Calculated properties

Task: estimate the HSE06 result for C-doped monoclinic Hf0.5Zr0.5O2 (P21/c) with C on 1.56% of anion sites and charge-compensating vacancies on 1.56% of O sites (0 GPa, Hf16Zr16CO62 quasirandom supercell, single configuration) (remark: not checked against measurements).
Answer: shortest axis of the pseudocubic unit cell 5.146 Å, bpc (apc ≤ bpc ≤ cpc) 5.189 Å and longest pseudocubic lattice parameter 5.321 Å

Task: estimate the RPBE on r2SCAN geometries result for Ir at the Ti position in pentatitanium trisilicide (Ti5Si3) (P63/mcm) (lowest of the nonequivalent sites, elemental-reference or zero-vacancy-energy bounds for the rich limits, equilibrium with other compounds disregarded) (remark: not checked against measurements).
Answer: solution energy of Ir under Ti-rich conditions, relative to bulk Ir 0.01 eV and solution energy of Ir under Si-rich conditions, relative to bulk Ir -1.19 eV

Q: What does HSE06 give for C on O's site next to Mg on Hf's site in monoclinic HfO2 (P21/c) (charge +1, spin 1/2, on the O site with 3 Hf at a mean 2.08 Å, about C1 symmetry, nucleus: Hf with 6 O at 2.03 to 2.23 Å and 1 C at 2.40 Å, 2.4 Å from the atom with the most spin)?
A: The Voronoi spin population of the atom is 0.044 electrons, the spin-up minus spin-down s occupation in the atom's PAW sphere is 0.002 electrons, the Np↑ − Np↓ in the atom's PAW sphere is 0.003 electrons and the atomic d spin population ρd (PAW sphere) is 0.034 electrons.

Q: What does PBEsol on HSE06 geometries give for the complex formed by Mg at the Zr position and C at the O position in baddeleyite (zirconia) (charge -1, spin 1/2, on the O site with 3 Zr at a mean 2.09 Å, about C1 symmetry, nucleus: Zr with 6 O at 2.10 to 2.29 Å and 1 C at 2.38 Å, 2.38 Å from the atom with the most spin) (remark: this charge is never the stable one; the isotropic part lacks core polarization)?
A: The ⁹¹Zr anisotropic hyperfine coupling constant b (A∥ = a + 2b) is -9.98 MHz.

Task: estimate the r2SCAN+rVV10 result for a C atom (in C4H10AlO; bonded to H, O and 2 C) of the adsorbed product of the step AlMe2(OiPr) → AlMe(OiPr)* + Me* on bare Pt(111) (coverage 0.94 per nm²) (remark: the program warned about the relaxation's electronic state; the product may have lower forms).
Answer: C–H bond length 1.10 Å, C–O bond length 1.44 Å, shortest C–C bond length 1.51 Å, max. C-C bond distance 1.52 Å and perpendicular height above the outermost heavy atom of the adsorbate-free substrate 3.0 Å

Q: What does PBEsol on HSE06 geometries give for an O vacancy with added H (charge +1; 0.8 Å into the amorphous SiO2 from the interface at the Si face (0001) of 4H-SiC; nearest its centre are H at 0.1 Å, Si at 1.7 Å and Si at 1.7 Å) in a stack of nitrided SiO2 on the polar faces of 4H-SiC (remark: atoms' shifts narrowly missed their lab check; one small model of the interface; a lower structure may be missing)?
A: The initial-state Si 2p core-level shift (CLS) in binding energy due to the defect for a single atom at 1.7 Å from its centre (lower in value of 2 inequivalent sites there) is 1.04 eV, the defect-induced chemical shift of the silicon 2p binding energy (initial state, one atom, higher-valued of 2 environments at 1.7 Å from the defect centre) is 1.20 eV, the mean defect-induced chemical shift of the oxygen 1s binding energy (initial state, 2 atoms at 2.5 Å from the defect centre) is 1.08 eV, the N 1s ΔBE due to the defect (initial state, single atom, r = 2.7 Å from the defect centre) is 0.99 eV, the mean defect-induced chemical shift of the carbon 1s binding energy (initial state, 2 atoms at 2.8 Å from the defect centre) is 0.79 eV and the C 1s ΔBE due to the defect (initial state, single atom, r = 2.9 Å from the defect centre) is 0.77 eV.

Q: What does r²SCAN give for an H atom (neighbours Zn at 1.75 Å (which has 4 O); nearest O at 2.53 and 2.64 Å; H at 0.922 Å) at an O vacancy holding two H (charge +1; as H2; the missing O was bonded to 2 Ga and 2 Zn; nearest metals Ga at 2.2 Å, Ga at 2.3 Å, Zn at 2.3 Å, Zn at 2.4 Å and Zn at 3.4 Å) in gallium zinc oxide (amorphous, 2 Ga per 1 Zn) (remark: not checked against measurements; a learned potential made the glass; this form is never the stable one in HSE06)?
A: The ¹H isotropic hyperfine parameter a is 174 MHz, the principal ¹H hyperfine coupling constant of least magnitude is 162 MHz, the second-strongest principal hyperfine coupling to the hydrogen-1 nucleus is 165 MHz and the ¹H hyperfine coupling tensor principal component (largest in magnitude) is 195 MHz.

Q: What does optB88-vdW//rev-vdW-DF2 give for the reaction Al(CH3)2Cl* → Al(CH3)2* + Cl* on Al/Ni-terminated NiAl(110) precovered with 3.2 CH2CHCH2 per nm² (0.94 nm² cell) (remark: the same calculation in rev-vdW-DF2 missed its lab check on clean surfaces' barriers; the saddle has no imaginary mode on a rigid slab)?
A: The activation energy from the adsorbed reactant is 0.53 eV, the transition-state energy relative to the gas-phase reactant is -0.62 eV and the ΔΔE_TS (covered − clean, each vs. gas phase) is 0.33 eV.

Q: What does HSE06 give for a Ge dangling bond (backed by two Si and one Ge) with added OH near the interface of SiO2 on relaxed Si0.5Ge0.5(001) (0.9 Å from interface 1 on the Si0.5Ge0.5 side) (remark: one site in one model; the site was built around H, so may be tight; a lower structure may be missing; not checked against measurements)?
A: The passivation energy relative to molecular O2 and H2, EF at Si0.5Ge0.5 mid-gap, negative when exothermic is -3.32 eV and the passivation ΔE (exothermic negative) for reaction with H2O giving off 1/2 H2, Fermi level at gap center of Si0.5Ge0.5 is -0.70 eV.

Q: What does ωB97M-V//r2SCAN+rVV10 give for the reaction N2H4(g) + Cl* → N2H3* + HCl(g) (exchange with a surface group; the molecule's H atom bonds to the surface group's Cl atom, and the rest of the molecule stays on the surface) at a surface Ga atom on otherwise clean GaN(10-10) surface (neighbouring N atom carrying H, lateral cell area 1.32 nm²) (remark: not checked against measurements)?
A: The E_ads before reaction (negative = bound) is -2.31 eV and the energy change on going from the separated reactants to the separated products is 0.46 eV.

Q: What does r²SCAN give for B on Mg's site next to Ga on Mg's site in MgO (Fm-3m) (charge +2, Cs symmetry, local vibrational mode: the 3rd highest of 4, mostly of atoms other than the defect's B) (remark: its lab check passed, but had no case like this)?
A: The ¹¹B→¹⁰B isotope shift of the harmonic frequency for the defect's B atom is 2.2 cm⁻¹.

Task: estimate the HSE06 on r2SCAN geometries result for an O atom (bonded to 3 Ga at 1.83 to 2.03 Å) in gallium zinc oxide (amorphous, 1 Ga per 1 Zn) (pristine structure from quench run 3) (remark: such values missed their lab check; a learned potential made the glass).
Answer: ¹⁷O quadrupolar coupling constant C_Q 5.28 MHz